PBEsol predicts that an isolated Ru adatom on Ru(0001) with 0.25 ML of Pb substituted into the surface layer (remark: the adatom is metastable, as it's lower once it enters or rearranges the surface; the added element's arrangement is assumed) has a nearest-neighbour distance to Ru at the preferred adsorption site of 2.35 Å, an adsorption height at the most stable site, measured from the clean surface's topmost atom of 0.71 Å, a Bader partial charge at the energetically preferred site of -0.18 e and an absolute Hirshfeld spin moment of the adatom at its most stable site of 0.00 μB.